Calculated properties

a-InZnO (In:Zn = 1:1), 36 In atoms, quenched structure 5, no defects; r2SCAN (remark: not checked against measurements; a learned potential made the glass); width (standard deviation) of the distribution of initial-state 1s shifts over indium atoms: 0.21 eV; most negative In 1s core-level binding-energy shift from the average (initial-state approximation): -0.42 eV; maximum initial-state In 1s binding-energy shift relative to the mean over these atoms: 0.50 eV